Computed values

Compound  Symmetry  Method  Current spin polarization [%]
EuSnBr4  R-3m  r2SCAN+rVV10  -14